DFT results

r2SCAN run on IrGa3(101) surface (space group P4_2/mnm) (remark: perhaps lowered by a distortion) finished: surface energy γ = 0.97 J/m²
r2SCAN run on Gd11Al20SbO48(001) surface (space group F222) (remark: may be polar) finished: surface energy γ = 1.86 J/m²
r2SCAN+rVV10 run on Ag2HgSnTeS3(010) surface (space group Cm) finished: surface energy γ = 0.46 J/m²
r2SCAN run on V3C(30-31) surface (space group P6_322) finished: surface energy γ = 3.01 J/m²